DFT results

Formula  Case  Functional  Remark  Result
a-In-Ga-O (cation ratio In:Ga = 3:1)  In atom (bonded to 6 O; 3.60 Å from the defect) at an O vacancy holding one H (charge +1; as H on metal; the missing O was bonded to 3 In and 1 Ga; nearest metals In at 2.1 Å, In at 2.1 Å, Ga at 2.4 Å, In at 2.6 Å and In at 3.6 Å)  HSE06 on r2SCAN geometries  such values missed their lab check, which had only other elements; a learned potential made the glass  C_Q(¹¹⁵In) 226 MHz
a-In-Ga-O (cation ratio In:Ga = 2:1)  In atom (bonded to 6 O at 2.17 to 2.45 Å), defect-free, quenched sample 7  LAK on r2SCAN geometries  such values missed their lab check, which had only other elements; a learned potential made the glass; the sign means little, as η is near 1  C_Q(¹¹⁵In) 195 MHz
a-In-Ga-O (cation ratio In:Ga = 1:1)  In atom (bonded to 5 O at 2.09 to 2.16 Å), defect-free, quenched sample 8  r2SCAN with semicore states  such values missed their lab check, which had only other elements; a learned potential made the glass  C_Q(¹¹⁵In) 163 MHz
a-In-Zn-O (cation ratio In:Zn = 1:1)  In atom (bonded to 5 O and 1 H; to 5 O without the defect; 2.02 Å from the defect) at interstitial H (charge -1; as H on metal; nearest metals Zn at 1.6 Å, In at 2.0 Å, Zn at 2.4 Å, Zn at 2.7 Å and Zn at 3.1 Å)  HSE06 on r2SCAN geometries  such values missed their lab check, which had only other elements; a learned potential made the glass; usually not the lowest form at this charge; includes a lasting rearrangement of the glass  C_Q(¹¹⁵In) 255 MHz
a-In-Zn-O (cation ratio In:Zn = 5:1)  In atom (bonded to 5 O; 2.58 Å from the defect) at interstitial H (charge +1; as a hydroxyl; nearest metals In at 2.6 Å, In at 2.6 Å, In at 2.6 Å, In at 2.8 Å and Zn at 2.8 Å)  LAK on r2SCAN geometries  such values missed their lab check, which had only other elements; a learned potential made the glass; includes a lasting rearrangement of the glass  C_Q(¹¹⁵In) 128 MHz
a-In–Ga–Zn–O with cation ratio In:Ga:Zn = 2:1:2  In atom (bonded to 6 O; 3.02 Å from the defect) at interstitial H (charge -1; as H on metal; nearest metals Ga at 1.7 Å, In at 1.8 Å, Zn at 3.0 Å, In at 3.0 Å and Zn at 3.1 Å)  HSE06 on r2SCAN geometries  such values missed their lab check, which had only other elements; a learned potential made the glass; usually not the lowest form at this charge; includes a lasting rearrangement of the glass  C_Q(¹¹⁵In) -208 MHz
a-In–Ga–Zn–O with cation ratio In:Ga:Zn = 10:1:1  In atom (neighbours O at 2.09, 2.15, 2.16 and 2.21 Å; H at 1.74 Å; nearest metal Zn at 3.12 Å; 1.74 Å from the defect) at an O vacancy holding one H (charge -1; as H on metal; the missing O was bonded to 4 In; nearest metals In at 2.0 Å, In at 2.0 Å, In at 2.5 Å, In at 2.5 Å and Zn at 3.4 Å)  LAK on r2SCAN geometries  such values missed their lab check, which had only other elements; a learned potential made the glass; it may ionize in a larger cell; metals trap two of the electrons, and in HSE06 such forms are almost never as stable as charge +1  C_Q(¹¹⁵In) -380 MHz; η (EFG) 0.52
amorphous In-Ga-Zn oxide (In:Ga:Zn = 5:1:3)  In atom (bonded to 6 O; 3.60 Å from the defect) at interstitial H (charge -1; as a hydroxyl; nearest metals In at 2.5 Å, In at 2.6 Å, In at 2.6 Å, Ga at 2.7 Å and Zn at 3.0 Å)  LAK on r2SCAN geometries  such values missed their lab check, which had only other elements; a learned potential made the glass; it may ionize in a larger cell; metals trap two of the electrons, and in HSE06 such forms are almost never as stable as charge +1  C_Q(¹¹⁵In) -265 MHz
a-In–Ga–Zn–O with cation ratio In:Ga:Zn = 3:2:1  In atom (with a share of the trapped electrons; neighbours O at 2.13, 2.20, 2.23, 2.23 and 2.42 Å; nearest metal Ga at 3.07 Å; 1.98 Å from the defect) at an O vacancy (charge 0; the missing O was bonded to 3 In and 1 Ga; nearest metals Ga at 1.6 Å, In at 2.0 Å, In at 2.6 Å, In at 2.6 Å and In at 3.6 Å)  HSE06 on r2SCAN geometries  such values missed their lab check, which had only other elements; a learned potential made the glass  C_Q(¹¹⁵In) 157 MHz; η (EFG) 0.03
In₂O₃ in the amorphous state  In atom (bonded to 6 O; 3.45 Å from the defect) at interstitial H (charge -1; as a hydroxyl; nearest metals In at 2.5 Å, In at 2.6 Å, In at 2.8 Å, In at 2.9 Å and In at 3.3 Å)  r2SCAN  such values missed their lab check, which had only other elements; a learned potential made the glass; it may ionize in a larger cell; metals trap two of the electrons, and in HSE06 such forms are almost never as stable as charge +1  C_Q(¹¹⁵In) -225 MHz; η (EFG) 0.35
a-In–Ga–Zn–O with cation ratio In:Ga:Zn = 3:1:1  In atom (neighbours O at 2.06, 2.10, 2.14, 2.24 and 2.27 Å; nearest metal Zn at 3.22 Å; 2.65 Å from the defect) at interstitial H (charge +1; as a hydroxyl; nearest metals In at 2.5 Å, Ga at 2.6 Å, In at 2.7 Å, In at 2.7 Å and In at 2.7 Å)  HSE06 on r2SCAN geometries  such values missed their lab check, which had only other elements; a learned potential made the glass  C_Q(¹¹⁵In) -208 MHz; η (EFG) 0.20
a-In-Zn-O (cation ratio In:Zn = 1:5)  In atom (bonded to 4 O; 3.31 Å from the defect) at an O vacancy (charge +2; the missing O was bonded to 2 In and 2 Zn; nearest metals In at 2.2 Å, Zn at 2.2 Å, In at 2.4 Å, Zn at 2.5 Å and Zn at 3.2 Å)  r2SCAN  such values missed their lab check, which had only other elements; a learned potential made the glass; the structure isn't a minimum in HSE06; the sign means little, as η is near 1  C_Q(¹¹⁵In) 173 MHz; η (EFG) 0.93